Computed values

- cubic Hf₃N₄ (I4̄3d), substitutional Pd on the Hf site, x_Pd = 4.17%: HSE06 (remark: doubtful: the moment doesn't fit the electron count, so bands are partly filled on this k-mesh) calculated max. energy gap near E_F 0.594 eV, calculated HOMO-LUMO energy gap ΔE_HL 0.000 eV, total magnetic moment per cell 1.244 Bohr magnetons, maximum local spin moment 0.459 Bohr magnetons [experiment: undoped Hf3N4 (cubic Th3P4 type, I-43d): band gap 1.8 eV (nearly direct; spectroscopy combined with theory, soft X-ray spectroscopy)]
- KLi₃O₁₂Ta₄ (Im3̄), substitutional W on the Ta site, substitution level 1/8: HSE06 calculated max. energy gap near E_F 3.805 eV, calculated HOMO-LUMO energy gap ΔE_HL 0.000 eV
- Al₃As₃Ga₅P₅ (Pm), substitutional Se on the P site (site 5 of 5), substitution level 1/10: HSE06 calculated max. energy gap near E_F 0.610 eV, calculated HOMO-LUMO energy gap ΔE_HL 0.000 eV
- Cl₂MgO₈ (P2₁/c): HSE06 calculated max. energy gap near E_F 7.957 eV, calculated HOMO-LUMO energy gap ΔE_HL 7.957 eV